Computed values

monoclinic hafnium(IV) oxide in P2<sub>1</sub>/c, nitrogen interstitial, charge +2, spin 1/2, about C1 symmetry, nucleus: Hf with 7 O at 2.06 to 2.27 Å and 1 N at 2.40 Å, 2.4 Å from the atom with the most spin by DD-PBE0 on HSE06 geometries (remark: the isotropic part lacks core polarization) → isotropic ¹⁷⁷Hf hyperfine coupling a -7.95 MHz, axial ¹⁷⁷Hf hyperfine coupling b (A∥ = a + 2b) -0.66 MHz